When Ta$_2$Ni$_3$ (space group P4/nmm) is calculated with HISS, the near-Fermi-level density of states (DOS, window half-width ≈ 0.4 eV) is 0.298 states/eV per atom.